Calculated properties

α-cristobalite SiO$_{2}$(101) surface with 4.9 single silanols/nm², etch step (*CH2)Si(CH3)3 + H2O(g) → *CH3 + Si(CH3)3(OH)(g) (H2O breaking the last Si-C back bond), cell area 1.63 nm² by HSE06-D3(BJ)//r2SCAN+rVV10 with a ωB97M-V cluster correction (remark: r2SCAN+rVV10 missed its lab check on barriers) => activation energy from the adsorbed state 2.22 eV, ΔE‡ measured from the separated reactants 1.60 eV, activation energy of the reverse reaction starting from the adsorbed products 2.96 eV